DFT results

Q: What does r2SCAN-D4//ωB97X-D3(BJ) give for the gas-phase ion-pair formation e⁻ + CClBr3 → CBr3⁺ + Cl⁻ + e⁻ (remark: not checked against measurements)?
A: The minimum energy thermochemically required for the reaction at 0 K is 6.94 eV.

Task: estimate the B2GP-PLYP-D3(BJ)//ωB97X-D3(BJ) result for the gas-phase dissociative ionization e⁻ + AlMe(O2CH) → Al(O2CH)⁺ + CH3 + 2 e⁻ (remark: not checked against measurements).
Answer: minimum energy thermochemically required for the reaction at 0 K 10.03 eV